Computed values

| crystal | case | functional | remark | result |
|---|---|---|---|---|
| tetragonal perovskite BaTiO3 | Mn_i center, atoms exchanged with reservoirs of the pure elements | rev-vdW-DF2 with HSE06 band edges | the perfect host is probably unstable at 0 K; a lower state may be missing; not checked against measurements | formation energy with Fermi level in mid gap 0.18 eV; most stable charge with Fermi level in mid gap 3 e |
| lone Ag atom adsorbed on Cu(110) with both in-plane lattice constants expanded by 3% | - | RPBE | not checked against measurements | hopping diffusion barrier in the easiest direction 0.214 eV; hopping diffusion barrier in the second easiest direction 0.758 eV; barrier for exchange with a surface atom 0.442 eV |